We ran GGA-PBEsol on ZnBiS (Pnma) and found that its cell volume per atom is 26 Å3/atom.